With optB88-vdW, we obtain for Rh4NiAl5 (P4/mmm) (remark: doubtful: it includes the strain energy of another functional's geometry) a ΔHf of -0.98 eV/atom. With DFT (LDA), we obtain for CaCrO2 (P4/mmm) (remark: not the ground state; doubtful) a ΔHf of -2.65 eV/atom. With DFT (r2SCAN), we obtain for LaPt2Ga (P63/mmc) a ΔHf of -1.09 eV/atom. When ZnSiAs2 (I-42d) is measured, the formation enthalpy is -92.9 kJ/mol. With DFT (r2SCAN), we obtain for zinc silicon arsenide (Pna21) a ΔHf of -0.27 eV/atom. Calculations on Al5N2PAs2 (R3m) with PET-MAD-S 1.6 (machine-learned potential) yield a ΔHf of -0.64 eV/atom. Calculations on NbSTe (Cm) with SevenNet-0 (machine-learned potential) (remark: doubtful: it includes the strain energy of another functional's geometry) yield a ΔHf of -0.78 eV/atom. Calculations on YScRh2Te2 (P-4m2) with RPA@r2SCAN yield a ΔHf of -1.16 eV/atom. When HgS (phase not stated) is measured, the formation enthalpy is -13.9 kcal/mol, or -0.301 eV/atom (298 K). With vdW-DF3-opt2, we obtain for HgS (R3m) (remark: doubtful: it includes the strain energy of another functional's geometry) a ΔHf of -0.21 eV/atom. Calculations on rubidium germanium chloride (Cmcm) with DFT-PBEsol yield a ΔHf of -1.34 eV/atom. Calculations on Na2TlAsO4 (I-42m) with MS1 yield a ΔHf of -1.56 eV/atom. As measured, TaC (Fm-3m) has a formation enthalpy of -143.6 kJ/mol (298 K). With hybrid DFT (HSE06), we obtain for zincblende tantalum carbide a ΔHf of -0.17 eV/atom. Calculations on Sr2Pt4AgAs3 (P-4m2) with N12 yield a ΔHf of -0.59 eV/atom. Calculations on C4H4AlI3N2 (P-1) with r2SCAN+rVV10 yield a ΔHf of -0.34 eV/atom. With MACE-MPA-0 (machine-learned potential), we obtain for YZnAsO (P4/nmm) a ΔHf of -1.87 eV/atom. With SCAN, we obtain for CaTiIrGa (F-43m) a ΔHf of -0.55 eV/atom. Calculations on carbonyl sulfide (R3m) with RPA@r2SCAN yield a ΔHf of -0.60 eV/atom. With DFT-PBEsol, we obtain for Ca2CoAu3 (C2/m) a ΔHf of -0.42 eV/atom. Calculations on Rb2YBiS4 (P2/m) with PET-OMAD-S (machine-learned potential) yield a ΔHf of -1.37 eV/atom. Calculations on TiMo3S6Te2 (P3m1) with r2SCAN+D3(BJ) yield a ΔHf of -0.91 eV/atom. With DFT-PBEsol, we obtain for TaNiGe (Imm2) a ΔHf of -0.44 eV/atom. With DFT-PBEsol, we obtain for IrNiAg3Pt2 (Cm) a ΔHf of 0.22 eV/atom. With GAM, we obtain for Na2AgBiS4 (P4/n) (P-4 order with 33% unlike pairs) (remark: doubtful: it includes the strain energy of another functional's geometry) a ΔHf of -0.25 eV/atom. With N12, we obtain for Tl2RhCl2Br4 (C2/m) (remark: doubtful: it includes the strain energy of another functional's geometry) a ΔHf of -0.60 eV/atom. With r2SCAN+SOC, we obtain for V2PdAg (P4/mmm) a ΔHf of 0.15 eV/atom.